DFT results

[r2SCAN+rVV10] NH2- and NH-covered beta-phase Si3N4(0001) (6.0 and 6.0 per nm², respectively), surface N atom (bonded to H and Si, and to Si of the adsorbate; accepting an H bond from N, donating an H bond to N; level with the adsorbate-free surface's top heavy atom) beside the adsorbed product of the step N-SiH(NMe2)2* + NH3 → N-SiH(NH2)(NMe2)* + HNMe2 (earlier: SiH(NMe2)3 binds at N-H and loses NMe2 as HNMe2), adsorbate coverage of 0.67 per nm² (remark: the product may have lower forms): bond length N-H = 1.02 Å, bond length N-Si = 1.72 Å, bond length N-Si (to the adsorbate) = 1.71 Å, hydrogen-bond length from H to its acceptor (accepted from N) = 2.35 Å, hydrogen-bond length from H to its acceptor (donated to N) = 1.95 Å
[r2SCAN+rVV10] (101)-oriented α-cristobalite SiO2 with a single-silanol surface concentration of 4.9 × 10¹⁴ cm⁻², N atom (in C6H16MoN3; bonded to H and Mo; accepting an H bond from O) of the adsorbed product of the step O-Mo(NtBu)2(NMe2)* → O-Mo(NtBu)(NMe2)(NH)* + Me2C=CH2 (earlier: Mo(NtBu)2(NMe2)2 binds at O-H and loses NMe2 as HNMe2), adsorbate coverage of 0.61 per nm² (remark: the product may have lower forms): bond length N-H = 1.02 Å, bond length N-Mo = 1.78 Å, hydrogen-bond length from H to its acceptor (accepted from O) = 1.79 Å, height above the adsorbate-free surface's top heavy atom = 1.8 Å
[r2SCAN+rVV10] AlN(10-10) surface with every topmost Al capped by one NH2 and every topmost N by one H, surface N atom (bonded to 2 H and Al, and to Al of the adsorbate; donating 2 H bonds to N; level with the adsorbate-free surface's top heavy atom) beside the adsorbed product of the step N-AlMe2* + NH3 → N-AlMe(NH2)* + CH4 (earlier: AlMe3 monomer binds at N-H and loses Me as CH4), adsorbate coverage of 1.08 per nm² (remark: the product may have lower forms): bond length N-H = 1.02 Å, bond length N-Al = 1.88 Å, bond length N-Al (to the adsorbate) = 1.94 Å, shortest hydrogen-bond length from H to its acceptor (donated to N) = 2.16 Å
[r2SCAN+rVV10] GaN(10-10), with one NH2 on each top Ga and one H on each top N, surface N atom (bonded to 2 H and Ga, and to Hf of the adsorbate; 0.1 Å above the adsorbate-free surface's top heavy atom) beside the adsorbed product of the step N-H* + HfCl4 → N-HfCl3* + HCl, coverage 1.01 per nm² (remark: the product may have lower forms): bond length N-H = 1.02 Å, bond length N-Ga = 1.97 Å, bond length N-Hf (to the adsorbate) = 2.29 Å